First-principles data

formula & case & functional & remark & difference of the Hf 4f binding energy from that of gaseous HfF4 (the solid's counted from the Fermi level, and the gas's from the vacuum level) [eV] \\
\hline
TiN(001)/m-HfO2(010)/TiN(001) stack & Hf atom (bonded to 4 O at 2.02 to 2.30 Å, 1 C at 2.06 Å and 1 N at 2.19 Å; bonded to the added C; 2.3 Å into the monoclinic HfO2(010) from the electrode's outer plane) at C on O's site (2.2 Å into the monoclinic HfO2(010) from the electrode's outer plane) in a stack & r2SCAN ΔSCF & atoms' shifts narrowly missed their lab check; one small model of the interface; the stack has a lower, rebuilt form; includes a wider rearrangement of the stack; the oxide's binding energies are probably too high & -9.48 \\